amorphous mixed oxide of indium, gallium and zinc in the atomic proportions 4:1:1, O atom (bonded to 4 In at 2.06 to 2.35 Å) (the higher in coupling of 2 such), defect-free, quenched sample 5 by LAK on r²SCAN geometries (remark: such values missed their lab check; a learned potential made the glass) → quadrupole coupling C_Q of ¹⁷O -1.44 MHz
GaN(0001), with OH on three in four of the top Ga atoms and H2O on the rest, after adsorbing 3.8 HF per nm², 1.05 nm² cell by r²SCAN+rVV10 (remark: a rebuilt layer, which a real surface needn't reach; from a provisional projection; the polar slab has an unscreened field; the starting surface has a lower form) → mean ICOHP of the intact back bonds to N before the modification (surface Ga bonded to 1 F of the added atoms) -5.57 eV, mean ICOHP of the intact back bonds to N after the modification (surface Ga bonded to 1 F of the added atoms) -5.43 eV